dissociative (e,2e) reaction of gas-phase CrOF4 leading to neutral CrF4 and the O⁺ ion by ωB97M-V//ωB97X-D3(BJ) (remark: not checked against measurements) -> reaction threshold energy from thermochemistry at 0 K 14.85 eV
gas-phase dissociative electron attachment e⁻ + Mo(CO)2(PMe3) → Mo(CO)2⁻ + PMe3 by B2GP-PLYP-D3(BJ)//ωB97X-D3(BJ) (remark: not checked against measurements) -> reaction threshold energy from thermochemistry at 0 K 1.47 eV
OsF5⁺ formation from gas-phase OsF6 (e⁻ + OsF6 → OsF5⁺ + F + 2e⁻) by PBE0-D3(BJ)//ωB97X-D3(BJ) (remark: not checked against measurements) -> reaction threshold energy from thermochemistry at 0 K 14.47 eV
the gas-phase dissociative ionization e⁻ + TeO(OH)2 → TeO(OH)⁺ + OH + 2 e⁻ by r2SCAN-D4//ωB97X-D3(BJ) (remark: not checked against measurements) -> reaction threshold energy from thermochemistry at 0 K 11.82 eV
the gas-phase dissociative electron attachment e⁻ + HN3 → N2 + NH⁻, parent molecule: hydrazoic acid by ωB97M-V//ωB97X-D3(BJ) (remark: not checked against measurements) -> reaction threshold energy from thermochemistry at 0 K 0.31 eV
the gas-phase dissociative electron attachment e⁻ + RhO2 → RhO + O⁻ by ωB97M-V//ωB97X-D3(BJ) (remark: not checked against measurements; unsure, as CCSD(T) disagrees) -> reaction threshold energy from thermochemistry at 0 K 2.26 eV
the gas-phase dissociative electron attachment e⁻ + SnF4(OMe2) → SnF3(OMe2)⁻ (as loosely held pieces) + F by r2SCAN-D4//ωB97X-D3(BJ) (remark: not checked against measurements) -> reaction threshold energy from thermochemistry at 0 K 1.09 eV
loss of Br⁻ from TiCl3Br on gas-phase electron attachment to leave neutral TiCl3 by CCSD(T)//ωB97X-D3(BJ) (remark: not checked against measurements; some of this molecule's thresholds have a large triples correction) -> reaction threshold energy from thermochemistry at 0 K 0.03 eV
the gas-phase ion-pair formation e⁻ + InMe3(NCMe) → InMe3⁻ + MeCN⁺ + e⁻, NCMe: acetonitrile by r2SCAN-D4//ωB97X-D3(BJ) (remark: not checked against measurements) -> reaction threshold energy from thermochemistry at 0 K 11.80 eV
the gas-phase dissociative electron attachment e⁻ + SbS → Sb + S⁻ by PBE0-D3(BJ)//ωB97X-D3(BJ) (remark: not checked against measurements) -> reaction threshold energy from thermochemistry at 0 K 1.58 eV
gas-phase dissociative electron attachment e⁻ + LaCl3(NHMe2) → LaCl3⁻ + HNMe2 by PBE0-D3(BJ)//ωB97X-D3(BJ) (remark: not checked against measurements) -> reaction threshold energy from thermochemistry at 0 K -0.03 eV
gas-phase dissociative electron attachment e⁻ + NHiPr → (CH3)2CNH + H⁻, parent molecule: isopropylaminyl radical by CCSD(T)//ωB97X-D3(BJ) (remark: not checked against measurements) -> reaction threshold energy from thermochemistry at 0 K 0.24 eV
gas-phase dissociative ionization e⁻ + SiMe(NEt2) → SiMe⁺ + NEt2 + 2 e⁻ by PBE0-D3(BJ)//ωB97X-D3(BJ) (remark: not checked against measurements) -> reaction threshold energy from thermochemistry at 0 K 10.91 eV
the gas-phase dissociative ionization e⁻ + MoCp2Br2 → MoCp2Br + Br⁺ + 2 e⁻ by B2GP-PLYP-D3(BJ)//ωB97X-D3(BJ) (remark: not checked against measurements) -> reaction threshold energy from thermochemistry at 0 K 14.29 eV
electron-impact ion-pair formation from gas-phase HCOF giving HCO⁺ and F⁻ by ωB97M-V//ωB97X-D3(BJ) (remark: not checked against measurements) -> reaction threshold energy from thermochemistry at 0 K 10.02 eV
gas-phase dissociative electron attachment e⁻ + InMeBr → InMe⁻ + Br by B2GP-PLYP-D3(BJ)//ωB97X-D3(BJ) (remark: not checked against measurements) -> reaction threshold energy from thermochemistry at 0 K 2.14 eV
the gas-phase dissociative ionization e⁻ + ScOF → ScO + F⁺ + 2 e⁻ by ωB97M-V//ωB97X-D3(BJ) (remark: not checked against measurements) -> reaction threshold energy from thermochemistry at 0 K 23.52 eV
gas-phase dissociative ionization e⁻ + TiF3(NMe2) → TiF3 + NMe2⁺ + 2 e⁻ by B2GP-PLYP-D3(BJ)//ωB97X-D3(BJ) (remark: not checked against measurements; a ground state's spin is unsure; the ion is taken intact, though it has a lower isomer) -> reaction threshold energy from thermochemistry at 0 K 12.11 eV
gas-phase ion-pair formation e⁻ + GaMe2(OMe) → GaMe2⁺ + OCH3⁻ + e⁻ by r2SCAN-D4//ωB97X-D3(BJ) (remark: not checked against measurements) -> reaction threshold energy from thermochemistry at 0 K 8.47 eV
dissociative (e,2e) reaction of gas-phase SiHCl2Br leading to neutral SiCl2Br and the H⁺ ion by CCSD(T)//ωB97X-D3(BJ) (remark: not checked against measurements) -> reaction threshold energy from thermochemistry at 0 K 17.48 eV
dissociative electron ionisation of an isolated BH2(OH2) molecule into BH2⁺, neutral H2O and 2 outgoing electrons by PBE0-D3(BJ)//ωB97X-D3(BJ) (remark: not checked against measurements; the neutral has a lower form) -> reaction threshold energy from thermochemistry at 0 K 9.09 eV
electron-impact ion-pair formation from gas-phase AlCl3(C2H4) giving AlCl2(C2H4)⁺ and Cl⁻ by r2SCAN-D4//ωB97X-D3(BJ) (remark: not checked against measurements) -> reaction threshold energy from thermochemistry at 0 K 8.03 eV
gas-phase dissociative ionization e⁻ + BEt → B⁺ + C2H5 + 2 e⁻ by B2GP-PLYP-D3(BJ)//ωB97X-D3(BJ) (remark: not checked against measurements) -> reaction threshold energy from thermochemistry at 0 K 12.10 eV
gas-phase dissociative ionization e⁻ + RuMeCl2 → RuMeCl + Cl⁺ + 2 e⁻ by ωB97M-V//ωB97X-D3(BJ) (remark: not checked against measurements; a ground state's spin is unsure) -> reaction threshold energy from thermochemistry at 0 K 16.58 eV
the gas-phase ion-pair formation e⁻ + GaMe(Me-amd) → GaMe⁺ + Me-amd⁻ + e⁻, Me-amd: N,N'-dimethylacetamidinato by PBE0-D3(BJ)//ωB97X-D3(BJ) (remark: not checked against measurements) -> reaction threshold energy from thermochemistry at 0 K 8.43 eV
the gas-phase ion-pair formation e⁻ + SiH(NH2)3 → SiH(NH2)2⁺ + NH2⁻ + e⁻ by ωB97M-V//ωB97X-D3(BJ) (remark: not checked against measurements) -> reaction threshold energy from thermochemistry at 0 K 9.85 eV
dissociative attachment process e + VO(OH)2 → O + V(OH)2⁻ in the gas phase by ωB97M-V//ωB97X-D3(BJ) (remark: not checked against measurements; unsure, as CCSD(T) disagrees; a ground state's spin is unsure; spin-contaminated) -> reaction threshold energy from thermochemistry at 0 K 5.46 eV
BCl(OSiH3)⁺ formation from gas-phase BCl2(OSiH3) (e⁻ + BCl2(OSiH3) → BCl(OSiH3)⁺ + Cl + 2e⁻) by ωB97M-V//ωB97X-D3(BJ) (remark: not checked against measurements) -> reaction threshold energy from thermochemistry at 0 K 11.48 eV
loss of F⁻ from IrF(CO)3 on gas-phase electron attachment to leave neutral Ir(CO)3 by r2SCAN-D4//ωB97X-D3(BJ) (remark: not checked against measurements) -> reaction threshold energy from thermochemistry at 0 K 1.38 eV
gas-phase dissociative ionization e⁻ + ZnCl(acac) → Zn(acac)⁺ + Cl + 2 e⁻, acac: acetylacetonato by B2GP-PLYP-D3(BJ)//ωB97X-D3(BJ) (remark: not checked against measurements) -> reaction threshold energy from thermochemistry at 0 K 11.34 eV
gas-phase dissociative ionization e⁻ + Zr(CH2SiMe3)Cl3 → Zr(CH2SiMe3)Cl2⁺ (rearranged) + Cl + 2 e⁻ by r2SCAN-D4//ωB97X-D3(BJ) (remark: not checked against measurements) -> reaction threshold energy from thermochemistry at 0 K 11.02 eV
the gas-phase dissociative ionization e⁻ + AlCl2(OPh) → AlCl(OPh) + Cl⁺ + 2 e⁻ by PBE0-D3(BJ)//ωB97X-D3(BJ) (remark: not checked against measurements) -> reaction threshold energy from thermochemistry at 0 K 17.84 eV